Calculated properties

Cd3SSe2 (Immm), (001) surface, 11.8 Å film / PBEsol / calculated electronic band gap 0.00 eV
In₃Al₂GaP₃As₃(010) slab (Cm, no. 8), 18.4 Å film / PBE0@PBE / calculated electronic band gap 2.35 eV